| formula | system | theory | remark | result |
|---|---|---|---|---|
| H-terminated Si(100)-(2×1) with one H per dimer atom | reaction Si-H* + CoCp2 → Si-Co(C5H5)* + CpH (ligand exchange on a hydrogen-ended surface), 1.18 nm² slab cell | HSE06-D3(BJ)//r2SCAN+rVV10 | not checked against measurements | precursor-state adsorption energy before reaction (negative = bound) -0.60 eV; reaction energy at the most stable site found, from separated reactants to separated products 0.56 eV; reaction energy excluding product desorption (separated reactants to adsorbed products) 0.28 eV |
| a-SiO₂ (4.1 Si-CH₃/nm²) | etch step (*O)3Si(CH3) + HF(g) → (*O)2SiF(CH3) + *OH (HF breaking the Si-O back bond), Si site with initial Si-O bond lengths of 1.61, 1.64 and 1.66 Å and Si-C of 1.84 Å, cleavage of the 1.66 Å bond, 1.45 nm² surface cell | HSE06-D3(BJ)//r2SCAN+rVV10 | not checked against measurements; one patch of a glass that a learned potential made; one site of one small amorphous model | adsorption energy of the pre-reaction complex (negative if exothermic) -0.40 eV; reaction energy from separated reactants to product at the most favorable site found -1.81 eV |